At the PBE level, a (110)-oriented CoPtAl2 surface in No. 123 (slab thickness = 6.4 Å) shows a surface energy of 1.43 J/m2.
According to PW91, a (100)-oriented ordered Hf0.5Ti0.5O2 surface in No. 12 (slab thickness = 10.0 Å) (remark: doubtful: it includes the strain energy of another functional's geometry) has a surface energy of 1.10 J/m2.